{"formula": "In2HfCl2Br4", "sg": "C2/m", "case": "(001) surface, 6.0 Å film", "xc": "HSE", "electron affinity [eV]": 3.28}
{"formula": "InHf4N3", "sg": "P6_3/mmc", "xc": "GGA-PBEsol", "density of states within about 0.4 eV of the Fermi level [states/eV per atom]": 0.242}
{"formula": "aluminium diboride (AlB2)", "sg": "P6/mmm", "case": "point defect Pt_Al, 1 in 24", "xc": "r²SCAN", "density of states within about 0.4 eV of the Fermi level [states/eV per atom]": 0.131}
{"formula": "Ba3Pt7B2", "sg": "C2/m", "case": "neutral Pt vacancy (13-fold site), 36-atom cell, from the pure elements", "xc": "GGA-PBEsol", "formation energy [eV]": 2.05}
{"formula": "In2NiDy (001) surface", "sg": "Cmcm", "case": "3.7 Å film", "xc": "WC", "density of states within about 0.2 eV of the Fermi level [states/eV per atom]": 5.192, "spin polarisation near the Fermi level [%]": -77.44, "largest spin moment on one atom [μB]": 4.577}
{"formula": "HgMg3S4", "sg": "Cmmm", "case": "point defect V_Mg^{0} (site 2 of 2), 32-atom cell, from the pure elements", "xc": "HSE", "remark": "doubtful: it includes the strain energy of another functional's geometry", "formation energy [eV]": 5.37}
{"formula": "DyNaSe2", "sg": "R-3m", "xc": "r²SCAN", "density of states within about 0.2 eV of the Fermi level [states/eV per atom]": 0.822, "mean Fermi velocity [10⁵ m/s]": 0.594, "spin polarisation near the Fermi level [%]": -96.82, "largest spin moment on one atom [μB]": 4.887}
{"formula": "A15 Mo3Ge", "sg": "Pm-3n", "case": "point defect Bi_Mo, 1 in 24", "xc": "DFT-LDA", "remark": "doubtful: it includes the strain energy of another functional's geometry", "substitution energy [eV]": 4.34}
{"formula": "Pd8Sn", "sg": "I4/mmm", "case": "(110) surface, 5.9 Å film", "xc": "HSE", "density of states within about 0.2 eV of the Fermi level [states/eV per atom]": 0.476}
{"formula": "Zn7Ir3 (100) surface", "sg": "C2/m", "case": "6.7 Å film", "xc": "r²SCAN", "mean distance to the nearest neighbour [Å]": 2.532, "distance between the film's outermost nuclei [Å]": 5.486, "shortest distance between two atoms [Å]": 2.403}
{"formula": "CeIrGa3", "sg": "Fmm2", "xc": "r²SCAN", "computed band gap [eV]": 0.00}
{"formula": "Al4Cu3", "sg": "R-3m", "case": "point defect Sn_Al (next to 6 Al and 6 Cu), 25% Sn", "xc": "HSE", "density of states within about 0.4 eV of the Fermi level [states/eV per atom]": 0.276}